Calculated properties

Crystal, Symmetry, System, Functional, Remark, Result
low-cristobalite SiO₂(101) carrying 4.9 single (Q³) SiOH groups per 100 Å², -, "reaction Mg-O-H* + InMe3 → Mg-O-InMe2* + CH4 (next cycle's ligand exchange; following O-H* + MgCp2 → O-Mg(C5H5)* + CpH and then O-Mg(C5H5)* + H2O → O-Mg(OH)* + CpH; the grafted Mg is bonded to two O and one OH of the surface), in-plane supercell area of 1.63 nm²", HSE06-D3(BJ)//r2SCAN+rVV10, the reference surface relaxed to a lower form; the starting fragment isn't quite the equation's, "lowest unoccupied level of the slab (after the step, with any gaseous product gone, relative to vacuum) -1.24 eV"
the reaction CH3CH2OH* → CH2CH2OH* + H* on Rh(111) precovered with 1.9 acac per nm², -, "1.57 nm² cell, acac: acetylacetonate", rev-vdW-DF2, this method missed its lab check on clean surfaces' barriers; the clean surface's cell may differ in width, "energy of the transition state less that on the clean surface, both relative to the gas -0.07 eV"
hexagonal La2O3, P-3m1, "Ni on La's site, net spin 1 μB at charge -2 and 0 μB at charge -3", DD-r2SCAN, it has rearranged away from the named sites; a lower electronic state was found, transition level above valence band (-2/-3) 5.21 eV; transition level below conduction band (-2/-3) 0.82 eV
zirconium trialuminide (Al₃Zr), "I4/mmm, No. 139", "freestanding (110) thin film (t = 0.42 nm), D0₂₃ structure, 3 atomic layers, Al-terminated on both faces, 300 K, current along [1-10]", PBEsol + non-self-consistent spin-orbit coupling on rescaled r2SCAN geometries, not checked against measurements; partly reconstructed from the ideal cut; very sensitive to the Fermi level, ballistic conductance per width (Fermi level shifted by -0.2 eV) 4.03 G₀/nm; ballistic conductance per width (Fermi level shifted by -0.1 eV) 3.46 G₀/nm; ballistic conductance per width (Fermi level shifted by +0.1 eV) 2.62 G₀/nm; ballistic conductance per width (Fermi level shifted by +0.2 eV) 2.81 G₀/nm
amorphous 2:3:1 indium-gallium-zinc oxide, -, "H atom (neighbours Ga at 1.64 Å (which has 3 O), In at 2.11 Å (5 O); nearest O at 2.74 and 2.84 Å) at an O vacancy holding two H (charge +2; as one H on metal and a hydroxyl; the missing O was bonded to 1 In and 2 Ga; nearest metals Ga at 1.9 Å, In at 2.1 Å, Ga at 2.5 Å, In at 3.1 Å and Ga at 3.5 Å)", HSE06 on r2SCAN geometries, "such values missed their lab check, which had only other elements; a learned potential made the glass", quadrupole coupling C_Q of ²H 0.072 MHz; field-gradient asymmetry η 0.11
amorphous InGaZnO₄ with 6.9 OH groups/nm², -, "C atom (in C4H11O3Si; bonded to 2 H, O and C; one of 2 alike) of the adsorbed product of the step O-Si(OEt)3* + H2O → O-Si(OH)(OEt)2* + EtOH (earlier: Si(OEt)4 binds at O-H and loses OEt as EtOH), surface coverage 0.86 nm⁻²", r2SCAN+rVV10, "one small patch, and a learned potential made the glass; the surface is metastable, as it has a lower form; the product may have lower forms", shortest bond length C-H 1.09 Å; longest bond length C-H 1.10 Å; bond length C-O 1.43 Å; bond length C-C 1.52 Å; height above the adsorbate-free surface's top heavy atom 1.5 Å
amorphous 2:1:3 indium-gallium-zinc oxide, -, "O atom (bonded to 2 In and 1 Ga; 3.14 Å from the defect) at interstitial H (charge +1; as a hydroxyl; nearest metals In at 2.5 Å, In at 2.7 Å, In at 2.8 Å, Zn at 2.9 Å and Zn at 3.1 Å)", LAK on r2SCAN geometries, such values missed their lab check; a learned potential made the glass, quadrupole coupling C_Q of ¹⁷O 5.05 MHz
amorphous In-Ga oxide (In:Ga = 1:1), -, "In atom (bonded to 5 O; 3.28 Å from the defect) at an O vacancy (charge 0; the missing O was bonded to 3 In and 1 Ga; nearest metals Ga at 1.6 Å, In at 2.1 Å, In at 2.3 Å, In at 2.6 Å and In at 3.2 Å)", r2SCAN, "such values missed their lab check, which had only other elements; a learned potential made the glass", quadrupole coupling C_Q of ¹¹⁵In 294 MHz; field-gradient asymmetry η 0.62
Ga-Zn-O in the amorphous phase (Ga:Zn at. ratio 5:1), -, "random O atom, non-defective", r2SCAN with half a core hole, such values missed their lab check; a learned potential made the glass, "onset of the O K-edge absorption (where the cross-section reaches 0.25 Mb, with 1 eV broadening, calibrated to ZnO's measured peak, mean over 64 sites) 532.83 eV; onset of the O K-edge absorption (where the cross-section reaches 0.25 Mb, with 1 eV broadening, calibrated to ZnO's measured peak, lowest of 64 sites) 531.73 eV; onset of the O K-edge absorption (where the cross-section reaches 0.25 Mb, with 1 eV broadening, calibrated to ZnO's measured peak, highest of 64 sites) 533.76 eV; scatter (1σ) of the onset of the O K-edge absorption (over 64 sites) 0.44 eV; onset of the O K-edge absorption (where the cross-section reaches 0.25 Mb, with 1 eV broadening, calibrated to ZnO's measured peak, mean over the 27 sites where it's bonded to 2 Ga and 1 Zn) 532.63 eV; onset of the O K-edge absorption (where the cross-section reaches 0.25 Mb, with 1 eV broadening, calibrated to ZnO's measured peak, mean over the 26 sites where it's bonded to 3 Ga) 533.06 eV"
"first transition structure for solution-phase (water) scission of the Si–N linkage of Si(NHSiH₃)(NH₂)₂–NHSiH₃, a silicon nitride cluster model, by OH⁻ with N(CH₃)₄⁺", -, "3 further explicit waters, etchant at 1 mol/L, its parts already together, associative path; at this point: Si-O forms", B3LYP-D4/C-PCM, -, Si-N distance (bond to the leaving group) 1.734 Å; magnitude of the imaginary frequency 122 cm-1; Si-O distance (forming bond) 2.538 Å; angle between the forming bond and the bond to the leaving group 79 degrees
reaction Si2H6* → 2 SiH3* on Ni/Si-terminated NiSi(111) precovered with 1.9 dmap per nm², -, "1.54 nm² cell, dmap: 1-dimethylamino-2-propoxide", harmonic transition-state theory on RPBE//rev-vdW-DF2, the layer has a lower arrangement that the search missed, "log10 of the backward rate constant in s⁻¹ (300 °C, per site at unit coverages) -1.2; log10 of the reaction probability per collision from the gas (300 °C, if the layer doesn't block it) -14.5"
"GaN(10-10) terminated by Ga–NH₂ and N–H groups (one per surface Ga and N, respectively)", -, "reaction N-H* + WF6 → N-WF5* + HF (first ligand exchange), in-plane supercell area of 0.99 nm²", HSE06-D3(BJ)//r2SCAN+rVV10, not checked against measurements; includes a rearrangement of the surface; other bonds change too, adsorption energy before reaction (negative if bound) -1.61 eV
InGaZnO₄:Ti (R3m) at a doping concentration of 4.9×10²⁰ cm⁻³ (4% of Zn replaced), -, "periodically doped crystal, Ga and Zn segregated by layer, neutral dopants, cell held at the pristine r2SCAN size and shape, no spin-orbit interaction", LAK on r2SCAN geometries, the same calculation in HSE06 missed its lab check, optical effective mass along c (undoped host with as many electrons in rigid bands) 0.426 m_e; optical effective mass perpendicular to c (undoped host with as many electrons in rigid bands) 0.412 m_e
hydroxylated (0001) surface of wurtzite ZnO with 5.6 bridging OH groups per nm², -, "Hf atom (bonded to 4 Cl, and to O of the surface) of intact adsorbed HfCl4, surface coverage 0.92 nm⁻²", r2SCAN ΔSCF on r2SCAN+rVV10 geometries, "its lab check passed, but had no case like this; the slab has an unscreened polarization field; the slab's own field lowers the top's lines by roughly 0.2 eV against the substrate's; its calibration, in a metal, may not carry over; a bond of the surface opens; less sure, as electrons probably drifted into a level that the hole pulls down; less sure for a transition metal in a compound", "core-level Hf 4f7/2 binding energy (from the vacuum level of the adsorbate-free surface, calibrated to one measured line) 20.20 eV"
AlAs₈Ga₇, "F-43m, No. 216", "Pt at the Ga position (Pt_Ga), alloy with ordered site occupancy, 4a crystallographic site with 4 adjacent arsenic atoms, 2.46 Å away on average", DD-RSH-CAM, -, "distance from the Pt atom to its nearest neighbour, As (charge +1) 2.40 Å; displacement of the Pt atom from the lattice site (charge +1) 0.10 Å; distance from the Pt atom to its nearest neighbour, As (charge 0) 2.39 Å; displacement of the Pt atom from the lattice site (charge 0) 0.09 Å; distance from the Pt atom to its nearest neighbour, As (charge -1) 2.42 Å; displacement of the Pt atom from the lattice site (charge -1) 0.10 Å"
Cl-terminated Si(100)-(2×1) (one Cl per dimer atom), -, "etch step Cl2(g) → Cl (held as an anion, near the surface but with no covalent bond to it) + Cl (on the site's neighbour Si and the site's own Si), with the surface's Si-Si (the named bond) parted (the first reaction of Cl2 near the Si-Si back bond of (*Ge)(*Si)SiCl2; once the site has reacted with 1 Cl2; Ge in place of one of the site's Si neighbours), simulation cell of 1.18 nm²", r2SCAN+rVV10, includes the strain of a crowded layer, Cl-Cl distance at the transition state (a bond that the reaction breaks) 2.08 Å
zincblende silicon carbide, -, "Mo at the Si position (Mo_Si), M_tot = 0 μ_B at q = +2, M_tot = 1 μ_B at q = +1", r2SCAN, -, mass-weighted displacement ΔQ between the charge states (+2/+1) 0.55 amu^½ Å; largest displacement of an atom between the charge states (+2/+1) 0.05 Å
single Se atom on free-standing graphene with a divacancy whose 4 edge carbons are substituted by N, -, at its landing site, r2SCAN+rVV10, the spin state depends on the k-mesh, net spin moment 0.96 μB
reaction Ir(acac)(CO)* → Ir(acac)* + CO* on Ir(100), -, acac: acetylacetonate, rev-vdW-DF2, this method puts whole depositions too far uphill, reaction energy (each species adsorbed separately) -0.19 eV
gas-phase ligand exchange Nb((CH3)3CN)(N(CH3)2)3 + Al(CH3)2Cl → Nb((CH3)3CN)(N(CH3)2)2Cl + Al(N(CH3)2)(CH3)2, -, -, ωB97X-D3(BJ), -, Nb-Cl distance (new bond in the first product) 2.36 Å; Nb-Cl Mayer bond order (new bond in the first product) 0.91; Hirshfeld charge on the Nb in the first product 0.74 e; Al-N distance (new bond in the second product) 1.78 Å; Al-N Mayer bond order (new bond in the second product) 1.14; Hirshfeld charge on the Al in the second product 0.57 e
molybdenite (molybdenum disulphide), "P6₃/mmc, No. 194", "F–C defect pair (F_S–C_S), 2H polytype, at the measured lattice, charge 0, C3v symmetry, local vibrational mode: the highest of 2", RPBE, -, harmonic wavenumber 626 cm-1
reactant complex of the gas-phase ligand exchange WOF4 + Al(N(CH3)2)3 → WO(N(CH3)2)F3 + Al(N(CH3)2)2F, -, multiplicity: singlet, ωB97X-D3(BJ), -, W-F distance (bond that the reaction breaks) 1.85 Å; W-F Mayer bond order (bond that the reaction breaks) 1.05; Al-N distance (bond that the reaction breaks) 1.97 Å; Al-N Mayer bond order (bond that the reaction breaks) 0.56; W-N distance (bond that the reaction forms) 2.16 Å; W-N Mayer bond order (bond that the reaction forms) 0.73
AlSc, "Pm-3m, No. 221", "K diffusion by exchange with a vacancy, substituting for Sc, as a complex with a vacant Sc site", optB86b-vdW on r2SCAN geometries, "not checked against measurements; the whole cell distorts, so it may depend on the cell's size; an upper bound; activation energies built on it missed their lab check", migration barrier (in all three dimensions) 1.82 eV; top of the highest hop in which the guest moves (above the lowest guest-vacancy pair) 1.16 eV
monolayer boron phosphide on a polar monolayer of α-In2Se3-type Ga2Se3, -, "2×2 on √3×√3 cells, rotated by 30°, the polar layer strained to fit, the polar layer's dipole towards boron phosphide, which lies on its fourfold side", rev-vdW-DF2, not checked against measurements, valence band offset (boron phosphide's edge minus the polar layer's) -0.613 eV; valence band edge of boron phosphide relative to the vacuum below the polar layer -6.561 eV; conduction band offset (boron phosphide's edge minus the polar layer's) -0.665 eV; conduction band edge of boron phosphide relative to the vacuum below the polar layer -5.658 eV
purple plague (AuAl₂), "Fm-3m, No. 225", "Pd diffusion by exchange with a vacancy, substituting for Al, as a complex with a vacant Al site", RPBE on r2SCAN geometries, the same calculation in r2SCAN missed its lab check, activation energy of diffusion at a fixed vacancy concentration 0.63 eV
hafnia (HfO₂), "Pca2₁, No. 29", "Ti–F defect pair (Ti_Hf–F_O), charge -1, spin 1, on the O site with 3 Hf at a mean 2.10 Å, about C1 symmetry, nucleus: F with 1 Ti at 2.20 Å, 2 Hf at 2.20 to 2.23 Å and 1 O at 2.45 Å, part of the defect, 2.2 Å from the atom with the most spin", PBEsol on HSE06 geometries, the electron may be partly the host's own; in a test radical the isotropic part was over 25% off the all-electron value, isotropic ¹⁹F hyperfine coupling a -6.44 MHz; axial ¹⁹F hyperfine coupling b (A∥ = a + 2b) -4.20 MHz
amorphous 5:1:6 indium-gallium-zinc oxide, -, "Ga atom (bonded to 4 O; 2.80 Å from the defect) at interstitial H (charge -1; as a hydroxyl; nearest metals In at 2.7 Å, Zn at 2.7 Å, Ga at 2.8 Å, Zn at 2.8 Å and Zn at 3.3 Å)", r2SCAN, "such values missed their lab check; a learned potential made the glass; it may ionize in a larger cell; metals trap two of the electrons, and in HSE06 such forms are almost never as stable as charge +1", quadrupole coupling C_Q of ⁷¹Ga 17.7 MHz; field-gradient asymmetry η 0.52
"Ge(111), with one H on each top Ge atom", -, "ordered monolayer of the alkene C8H8 (Ge-H* + R-CH=CH2 → Ge-CH2CH2R*, R = phenyl), 4.81 molecules per nm², 2 per cell", rev-vdW-DF2, this kind of calculation missed its lab check; such tilts were far too large, mean tilt of the tails from the surface normal 7.5 degrees
CuAu-I ordered InGaAs2, P-4m2, "S on As's site next to a vacancy of As, In and Ga in alternate (001) planes (the real alloy is mostly random), charge 0", r2SCAN, "such values missed their lab check, which had only other elements; one k-point can split like atoms by about 0.3 eV", "initial-state In 3d binding-energy shift from the perfect crystal (one atom 1.1 Å from the defect's centre) 0.26 eV; initial-state In 3d binding-energy shift from the perfect crystal (one atom 2.9 Å from the defect's centre) 0.05 eV; initial-state Ga 2p binding-energy shift from the perfect crystal (one atom 3.8 Å from the defect's centre, the 3rd highest in value of 3 sorts there) -0.52 eV; initial-state Ga 2p binding-energy shift from the perfect crystal (one atom 3.8 Å from the defect's centre, the 2nd highest in value of 3 sorts there) 0.22 eV; initial-state Ga 2p binding-energy shift from the perfect crystal (one atom 3.8 Å from the defect's centre, the highest in value of 3 sorts there) 0.49 eV; initial-state In 3d binding-energy shift from the perfect crystal (one atom 3.8 Å from the defect's centre) 0.43 eV"
wurtzite aluminum nitride, -, "Hf–Ge defect pair (Hf_Al–Ge_Al), charge -1, spin 1/2, about Cs symmetry, nucleus: Al with 4 N at 1.86 to 1.90 Å, 3.33 Å from the atom with the most spin, mean of 2 alike", DD-PBE0 on HSE06 geometries, "the sign means little, as η is near 1", quadrupole coupling eQVzz/h of ²⁷Al 1.92 MHz
"α-Al₂O₃ (0001) (hydroxylated, bridging OH: 15.3 nm⁻²)", -, "N atom (in C4H12N2Sb; bonded to 2 C and Sb; accepting an H bond from O; one of 2 alike) of the adsorbed product of the step O-H* + Sb(NMe2)3 → O-Sb(NMe2)2* + HNMe2, surface coverage 0.73 nm⁻²", r2SCAN ΔSCF on r2SCAN+rVV10 geometries, "its lab check passed, but had no case like this; the product may have lower forms; less sure, as electrons probably drifted into a level that the hole pulls down", "core-level N 1s binding energy (from the vacuum level of the adsorbate-free surface, calibrated to one measured line) 402.55 eV"
hydrogen diffusion from below toward the Mo(111) surface, -, "absorbed H (up to 2.15 Å deep) to adsorbed, each in its lowest-energy site, 1.9 atoms/nm²", RPBE on rescaled rev-vdW-DF2 geometries, "the same calculation in rev-vdW-DF2 missed its lab check; run without spin, though it may be magnetic", overall barrier (without zero-point energy) 0.38 eV